Relaxed structures from a DFT study of Be on Ga's site at the Ga core of the perfect 60° dislocation in GaAs (F-43m)

They can include metastable forms and reference structures, such as a clean host or a free molecule. Learned potentials proposed many of the starting structures, and made any amorphous part.

The defect in the dipole's cell (As288BeGa287), relaxed in r2SCAN:
576
Lattice="18.9511 -19.7375 -0.8986 22.6495 19.7375 0.508 0 0 16.0337" pbc="T T T"
As 24.975 -0.352 -0.219
As 23.033 -3.685 0.009
Ga 18.34 -2.877 -0.005
Ga 25.331 -2.798 0.009
Ga 23.191 -6.149 0.138
As 16.1 -3.751 0.084
As 20.643 -16.86 0.21
Ga 23.023 -16.023 0.206
As 23.19 -13.555 0.236
As 25.609 -10.268 0.23
Ga 20.932 -9.444 0.222
As 20.882 -6.981 0.161
As 27.959 -6.91 0.205
Ga 16.27 -6.192 0.221
As 30.325 -3.416 0.189
Ga 16.115 -16.039 0.268
As 16.275 -13.583 0.328
Ga 25.555 -12.759 0.251
Ga 18.579 -12.739 0.266
As 18.627 -10.281 0.267
Ga 27.956 -9.427 0.27
Ga 30.298 -5.968 0.272
Ga 14.069 -9.481 0.385
As 14.013 -7.058 0.389
Ga 11.645 -3.016 0.413
As 11.139 -0.642 0.384
As 11.784 -10.291 0.513
Ga 32.856 -2.737 0.493
Ga 9.474 -6.37 0.621
As 7.162 -7.053 0.726
As 9.471 -3.987 0.746
As 40.423 -0.437 0.664
As 33.486 -0.315 0.735
Ga 35.894 0.439 0.693
As 36.453 2.863 0.839
Ga 5.17 -2.856 0.877
Ga 1.194 0.441 1.048
Ga 32.129 3.964 1.009
Ga 34.44 7.04 0.961
As 5.708 -0.439 1.073
Ga 8.134 0.334 1.068
As 8.822 2.746 1.139
As 29.899 3.104 1.146
As 32.128 6.353 1.064
Ga 27.56 7.064 1.238
Ga 29.813 10.275 1.164
Ga 11.359 3.455 1.266
As 11.316 6.006 1.251
As 25.319 6.16 1.348
Ga 13.653 6.928 1.328
As 13.657 9.449 1.276
As 27.522 9.488 1.258
Ga 16.003 10.274 1.349
Ga 25.331 13.587 1.341
Ga 25.479 3.704 1.363
As 18.408 6.151 1.41
Ga 20.717 6.977 1.404
As 20.671 9.441 1.377
Ga 22.976 10.275 1.351
As 23.028 12.735 1.381
As 16.063 12.762 1.354
Ga 18.423 13.556 1.397
As 25.503 16.04 1.421
As 14.449 -0.539 1.547
As 16.257 2.836 1.465
As 23.224 2.854 1.506
Ga 18.563 3.684 1.494
As 18.618 16.021 1.458
Ga 20.992 16.862 1.466
As 21.387 -0.433 1.746
As 28.213 -0.333 1.658
Ga 16.682 0.388 1.669
Ga 23.662 0.407 1.692
As 19.524 -3.711 2.021
Ga 21.804 -2.874 1.979
Ga 30.219 0.873 2.046
As 26.606 -3.644 2.051
Ga 14.934 -2.925 2.07
Ga 28.931 -2.696 2.107
Ga 19.532 -16.023 2.221
Ga 22.04 -12.73 2.24
As 22.095 -10.264 2.228
Ga 24.426 -9.444 2.223
As 17.423 -7.011 2.226
As 24.393 -6.968 2.158
Ga 19.703 -6.166 2.156
Ga 26.719 -6.117 2.183
As 17.196 -16.885 2.259
As 19.709 -13.563 2.263
Ga 15.177 -12.733 2.345
As 29.119 -10.312 2.293
Ga 17.484 -9.458 2.275
As 31.474 -6.879 2.305
As 15.199 -10.296 2.375
Ga 12.872 -6.264 2.41
As 12.75 -3.851 2.397
Ga 10.638 -9.523 2.54
Ga 33.852 -6.117 2.453
As 34.008 -3.633 2.503
As 10.614 -7.124 2.598
Ga 36.443 -2.864 2.568
As 36.963 -0.432 2.684
Ga 39.344 0.418 2.676
Ga 6.074 -6.209 2.754
Ga 8.461 -3.093 2.792
Ga 32.525 0.719 2.78
As 6.159 -3.777 2.856
Ga 35.448 3.781 2.861
As 35.535 6.206 2.945
As 2.269 -0.415 3.046
As 33.159 3.073 2.981
As 9.049 -0.725 3.095
Ga 4.647 0.438 3.075
As 5.203 2.866 3.107
Ga 7.653 3.625 3.137
Ga 30.992 7.111 3.09
As 30.964 9.513 3.147
Ga 28.757 3.894 3.165
As 7.76 6.116 3.161
As 28.715 6.304 3.228
Ga 10.14 6.897 3.234
As 12.67 2.708 3.31
As 24.116 9.444 3.346
Ga 12.488 10.328 3.258
Ga 26.394 10.3 3.278
As 26.426 12.738 3.328
Ga 13.149 0.239 3.43
As 26.595 2.899 3.414
Ga 14.992 3.638 3.425
As 14.88 6.125 3.356
As 21.887 6.155 3.414
Ga 17.21 6.966 3.4
Ga 24.171 6.989 3.354
As 17.181 9.444 3.362
Ga 19.51 10.261 3.381
As 19.572 12.728 3.398
Ga 21.901 13.561 3.394
Ga 24.431 16.889 3.44
As 19.775 2.857 3.523
Ga 22.055 3.696 3.49
As 22.097 16.021 3.46
As 17.91 -0.441 3.719
Ga 20.178 0.41 3.709
Ga 27.071 0.478 3.676
As 24.835 -0.43 3.774
As 23.02 -3.703 4.017
Ga 18.341 -2.876 4.002
Ga 25.331 -2.862 4.013
Ga 23.186 -6.165 4.146
As 16.101 -3.75 4.092
As 20.643 -16.86 4.218
Ga 23.023 -16.023 4.214
As 23.19 -13.555 4.244
As 25.609 -10.269 4.237
Ga 20.93 -9.449 4.23
As 20.877 -6.988 4.169
As 27.96 -6.912 4.211
Ga 16.271 -6.191 4.23
As 30.331 -3.418 4.184
Ga 16.116 -16.038 4.275
As 16.274 -13.583 4.336
Ga 25.555 -12.759 4.259
Ga 18.578 -12.74 4.274
As 18.625 -10.284 4.275
Ga 27.956 -9.429 4.277
Ga 30.3 -5.973 4.276
Ga 14.069 -9.481 4.394
As 14.013 -7.057 4.397
Ga 11.645 -3.015 4.422
As 11.139 -0.641 4.393
As 11.785 -10.29 4.521
Ga 32.863 -2.738 4.501
Ga 9.475 -6.369 4.63
As 7.162 -7.051 4.735
As 40.423 -0.437 4.671
As 33.49 -0.316 4.738
Ga 35.899 0.44 4.698
As 9.471 -3.986 4.755
As 36.454 2.865 4.846
Ga 5.17 -2.856 4.885
Ga 32.133 3.966 5.015
Ga 34.442 7.041 4.97
As 5.708 -0.439 5.082
Ga 8.134 0.334 5.077
Ga 1.194 0.441 5.056
As 8.822 2.746 5.147
As 32.129 6.355 5.072
As 29.897 3.112 5.159
Ga 27.564 7.07 5.25
Ga 29.814 10.278 5.173
Ga 11.359 3.455 5.275
As 11.316 6.006 5.259
Ga 13.653 6.927 5.336
As 13.658 9.449 5.284
As 27.522 9.492 5.268
Ga 25.332 13.586 5.348
Ga 25.458 3.729 5.416
As 18.409 6.151 5.418
As 25.317 6.178 5.363
Ga 20.717 6.977 5.413
As 20.671 9.44 5.386
Ga 16.003 10.273 5.358
Ga 22.977 10.273 5.358
As 23.029 12.733 5.388
As 16.063 12.761 5.362
Ga 18.423 13.556 5.405
As 25.504 16.04 5.429
As 16.258 2.836 5.473
As 23.217 2.856 5.517
Ga 18.564 3.684 5.502
As 18.619 16.021 5.465
Ga 20.993 16.861 5.474
As 14.451 -0.539 5.555
Ga 16.684 0.388 5.676
Ga 23.638 0.415 5.737
As 21.374 -0.438 5.759
As 28.271 -0.357 5.777
As 19.523 -3.713 6.03
Ga 21.803 -2.88 5.991
As 26.609 -3.652 6.068
Ga 14.934 -2.925 6.078
Ga 28.956 -2.761 6.127
Ga 30.264 0.902 6.075
Ga 19.532 -16.023 6.229
Ga 22.04 -12.731 6.249
As 22.095 -10.265 6.236
Ga 24.426 -9.447 6.232
As 17.423 -7.011 6.235
As 24.392 -6.972 6.167
Ga 19.703 -6.168 6.165
Ga 26.721 -6.129 6.192
As 17.196 -16.885 6.267
As 19.709 -13.563 6.271
As 29.119 -10.313 6.301
Ga 17.485 -9.458 6.284
As 31.474 -6.88 6.313
Ga 15.179 -12.731 6.354
As 15.2 -10.295 6.384
Ga 12.872 -6.264 6.419
As 12.75 -3.85 6.406
Ga 10.639 -9.522 6.548
Ga 33.853 -6.12 6.462
As 34.012 -3.635 6.511
As 10.615 -7.123 6.607
Ga 36.446 -2.864 6.576
As 36.964 -0.432 6.692
Ga 39.345 0.418 6.684
Ga 6.074 -6.208 6.763
Ga 8.462 -3.092 6.801
Ga 32.565 0.726 6.792
As 6.16 -3.776 6.865
Ga 35.457 3.786 6.87
As 33.167 3.083 6.99
As 35.538 6.21 6.954
As 9.05 -0.725 7.103
As 2.269 -0.415 7.054
Ga 4.647 0.438 7.084
As 5.203 2.865 7.115
Ga 7.653 3.624 7.145
Ga 30.995 7.112 7.099
Ga 28.761 3.901 7.182
As 7.76 6.116 7.17
As 28.716 6.31 7.24
Ga 10.14 6.896 7.242
As 30.965 9.515 7.156
As 12.671 2.708 7.318
Ga 12.488 10.327 7.266
Ga 26.395 10.302 7.288
As 26.426 12.739 7.337
Ga 13.151 0.239 7.438
As 26.599 2.907 7.439
Ga 14.993 3.638 7.434
As 14.881 6.125 7.365
As 21.886 6.154 7.424
Ga 17.211 6.965 7.408
Ga 24.167 6.997 7.372
As 17.181 9.443 7.371
As 24.115 9.449 7.357
Ga 19.511 10.261 7.39
As 19.572 12.728 7.407
Ga 21.901 13.56 7.402
Ga 24.431 16.888 7.448
As 19.772 2.856 7.534
Ga 22.052 3.696 7.508
As 22.097 16.02 7.468
As 17.905 -0.443 7.729
Ga 20.171 0.409 7.725
Ga 27.054 0.491 7.744
As 24.829 -0.433 7.794
As 23.02 -3.705 8.027
Ga 18.341 -2.877 8.012
Ga 25.331 -2.868 8.031
As 16.101 -3.751 8.101
As 20.642 -16.86 8.227
Ga 23.023 -16.023 8.223
As 25.609 -10.27 8.247
Ga 20.93 -9.449 8.238
As 20.877 -6.988 8.178
As 27.96 -6.916 8.223
Ga 16.27 -6.192 8.239
Ga 23.186 -6.167 8.156
As 30.337 -3.431 8.208
Ga 16.118 -16.038 8.284
As 16.275 -13.583 8.345
As 23.19 -13.556 8.253
Ga 25.555 -12.761 8.268
Ga 18.579 -12.74 8.282
As 18.625 -10.284 8.284
Ga 27.956 -9.433 8.287
Ga 30.302 -5.985 8.29
Ga 14.069 -9.481 8.403
As 14.013 -7.058 8.406
Ga 11.646 -3.015 8.43
As 11.14 -0.641 8.401
As 11.785 -10.29 8.53
Ga 32.873 -2.741 8.51
Ga 9.475 -6.369 8.638
As 7.162 -7.051 8.743
As 40.423 -0.437 8.68
Ga 35.907 0.44 8.709
As 9.472 -3.986 8.764
As 33.5 -0.319 8.753
Ga 5.17 -2.856 8.894
As 36.457 2.865 8.855
Ga 32.135 3.966 9.027
Ga 34.442 7.041 8.979
As 5.708 -0.439 9.09
Ga 8.134 0.334 9.085
Ga 1.193 0.441 9.064
As 32.13 6.355 9.081
As 8.822 2.746 9.155
As 29.899 3.111 9.17
Ga 29.814 10.278 9.183
Ga 11.359 3.455 9.283
As 11.316 6.006 9.268
Ga 13.653 6.928 9.345
Ga 27.563 7.07 9.264
As 13.657 9.45 9.293
As 27.522 9.492 9.277
Ga 25.458 3.729 9.448
As 18.409 6.15 9.427
As 25.316 6.178 9.375
Ga 20.717 6.976 9.425
As 20.671 9.44 9.395
Ga 16.003 10.273 9.366
Ga 22.977 10.273 9.371
As 23.029 12.733 9.398
As 16.063 12.761 9.371
Ga 18.423 13.556 9.413
Ga 25.332 13.586 9.358
As 25.503 16.04 9.438
As 16.258 2.836 9.483
As 23.217 2.855 9.531
Ga 18.565 3.683 9.515
As 18.619 16.021 9.475
Ga 20.993 16.862 9.482
As 14.451 -0.539 9.565
Ga 16.684 0.388 9.688
As 21.373 -0.438 9.772
As 28.268 -0.352 9.819
Ga 23.637 0.415 9.766
As 19.522 -3.713 10.039
Ga 21.803 -2.88 10.004
As 26.608 -3.651 10.082
Ga 14.934 -2.925 10.087
Ga 28.955 -2.758 10.144
Ga 30.264 0.903 10.092
Ga 19.533 -16.023 10.238
As 22.095 -10.265 10.245
Ga 24.426 -9.447 10.241
As 17.423 -7.011 10.243
As 24.392 -6.972 10.177
Ga 19.702 -6.168 10.174
Ga 26.72 -6.128 10.203
As 17.197 -16.885 10.276
As 19.709 -13.563 10.28
Ga 22.04 -12.731 10.257
As 29.119 -10.313 10.311
Ga 17.485 -9.458 10.293
As 31.473 -6.877 10.33
Ga 15.179 -12.731 10.363
As 15.2 -10.295 10.392
Ga 12.872 -6.264 10.428
As 12.75 -3.851 10.415
Ga 33.852 -6.12 10.471
As 34.012 -3.635 10.524
Ga 10.638 -9.523 10.557
As 10.614 -7.124 10.616
Ga 36.446 -2.864 10.586
As 36.965 -0.432 10.705
Ga 39.346 0.418 10.694
Ga 6.074 -6.209 10.772
Ga 8.461 -3.093 10.809
Ga 32.567 0.726 10.802
As 6.159 -3.777 10.874
Ga 35.458 3.786 10.878
As 33.169 3.083 11
As 35.538 6.21 10.963
As 9.049 -0.725 11.112
As 2.268 -0.414 11.063
Ga 4.647 0.438 11.092
As 5.203 2.866 11.124
Ga 30.992 7.11 11.109
Ga 7.653 3.624 11.154
Ga 28.756 3.894 11.198
As 7.76 6.116 11.179
As 30.964 9.513 11.165
As 12.67 2.708 11.327
As 28.715 6.305 11.251
Ga 10.141 6.896 11.251
Ga 12.488 10.328 11.278
Ga 26.394 10.301 11.298
As 26.426 12.739 11.346
Ga 13.149 0.238 11.446
Ga 14.992 3.638 11.443
As 14.88 6.125 11.373
As 21.886 6.153 11.434
Ga 17.21 6.965 11.417
Ga 24.169 6.992 11.389
As 17.18 9.443 11.38
As 24.115 9.446 11.368
Ga 19.51 10.261 11.398
As 19.572 12.728 11.415
Ga 21.901 13.562 11.411
As 19.775 2.856 11.545
As 26.597 2.898 11.462
Ga 22.057 3.694 11.528
As 22.096 16.022 11.477
Ga 24.431 16.889 11.457
As 17.91 -0.441 11.74
Ga 20.178 0.409 11.742
As 24.833 -0.425 11.814
Ga 27.072 0.481 11.816
As 23.019 -3.702 12.038
Ga 18.341 -2.876 12.022
Ga 25.329 -2.859 12.046
As 16.101 -3.75 12.109
As 20.642 -16.859 12.236
Ga 23.023 -16.023 12.232
Ga 20.93 -9.449 12.247
As 20.877 -6.988 12.187
As 27.959 -6.911 12.233
Ga 16.27 -6.192 12.247
Ga 23.185 -6.164 12.166
As 30.326 -3.413 12.229
Ga 16.117 -16.039 12.293
As 23.19 -13.555 12.262
Ga 25.555 -12.759 12.277
Ga 18.579 -12.74 12.291
As 18.625 -10.284 12.292
As 25.609 -10.268 12.256
Ga 27.956 -9.429 12.296
Ga 30.297 -5.971 12.303
As 16.275 -13.583 12.353
Ga 14.069 -9.482 12.411
As 14.013 -7.058 12.415
Ga 11.645 -3.016 12.439
As 11.139 -0.642 12.41
As 11.784 -10.292 12.539
Ga 32.866 -2.736 12.52
Ga 9.474 -6.37 12.647
As 40.423 -0.437 12.69
Ga 35.901 0.44 12.72
As 7.162 -7.053 12.752
As 9.471 -3.987 12.772
As 33.494 -0.316 12.766
Ga 5.17 -2.856 12.902
As 36.456 2.864 12.864
Ga 32.129 3.96 13.036
Ga 34.44 7.039 12.988
As 5.708 -0.439 13.098
Ga 8.134 0.334 13.093
Ga 1.194 0.441 13.073
As 32.128 6.35 13.09
As 8.822 2.746 13.164
As 29.899 3.099 13.18
Ga 29.813 10.276 13.192
Ga 11.359 3.455 13.292
As 11.316 6.006 13.276
Ga 27.56 7.066 13.275
As 13.657 9.449 13.302
As 27.522 9.489 13.286
As 18.408 6.15 13.435
As 25.318 6.164 13.387
Ga 13.653 6.927 13.353
Ga 20.717 6.977 13.433
As 20.671 9.441 13.403
Ga 16.003 10.273 13.375
Ga 22.976 10.275 13.378
As 23.028 12.735 13.406
As 16.063 12.761 13.38
Ga 18.423 13.556 13.422
Ga 25.331 13.587 13.366
As 25.503 16.04 13.446
As 16.256 2.836 13.49
As 23.227 2.848 13.541
Ga 18.563 3.683 13.522
Ga 25.479 3.71 13.495
As 18.619 16.021 13.484
Ga 20.992 16.862 13.491
As 14.449 -0.54 13.572
Ga 16.682 0.387 13.695
As 21.389 -0.431 13.785
Ga 23.668 0.404 13.816
As 28.178 -0.302 13.947
As 19.524 -3.71 14.047
Ga 21.804 -2.872 14.014
As 26.605 -3.642 14.093
Ga 14.933 -2.926 14.095
Ga 28.93 -2.693 14.149
Ga 30.215 0.888 14.125
Ga 19.532 -16.023 14.247
Ga 24.426 -9.444 14.25
As 24.392 -6.968 14.186
Ga 19.703 -6.165 14.183
Ga 26.718 -6.117 14.211
As 17.196 -16.885 14.285
As 19.709 -13.563 14.289
Ga 22.04 -12.73 14.266
As 22.095 -10.264 14.254
As 29.119 -10.312 14.319
Ga 17.485 -9.458 14.301
As 17.424 -7.01 14.252
As 31.473 -6.878 14.335
Ga 15.178 -12.732 14.371
As 15.2 -10.296 14.401
Ga 12.87 -6.266 14.436
As 12.749 -3.852 14.423
Ga 33.851 -6.117 14.479
As 34.009 -3.633 14.532
Ga 10.634 -9.527 14.565
As 10.612 -7.127 14.624
Ga 36.443 -2.864 14.594
As 36.963 -0.432 14.713
Ga 39.344 0.418 14.703
Ga 6.074 -6.209 14.78
Ga 8.461 -3.093 14.818
Ga 32.534 0.723 14.807
As 6.159 -3.777 14.882
Ga 35.451 3.783 14.887
As 33.163 3.076 15.008
As 35.537 6.207 14.971
As 9.049 -0.725 15.12
As 2.269 -0.414 15.072
Ga 4.647 0.438 15.101
As 5.203 2.866 15.132
Ga 30.984 7.099 15.116
Ga 7.653 3.625 15.162
Ga 28.715 3.863 15.2
As 7.76 6.116 15.187
As 30.96 9.504 15.173
As 12.67 2.708 15.335
As 28.709 6.281 15.256
Ga 10.14 6.896 15.259
Ga 12.488 10.329 15.284
Ga 26.394 10.301 15.305
As 26.61 2.758 15.45
As 14.88 6.124 15.381
As 21.887 6.154 15.44
Ga 17.21 6.965 15.425
Ga 24.17 6.997 15.389
As 17.181 9.444 15.388
As 24.114 9.449 15.374
Ga 19.51 10.262 15.406
As 19.572 12.729 15.424
As 26.426 12.739 15.354
Ga 21.901 13.562 15.419
Ga 13.149 0.238 15.455
Ga 14.992 3.638 15.451
Ga 22.056 3.694 15.523
As 22.097 16.022 15.486
Ga 24.431 16.889 15.465
As 19.773 2.856 15.551
As 17.905 -0.442 15.746
Ga 20.172 0.407 15.742
Be 27.022 0.502 15.741
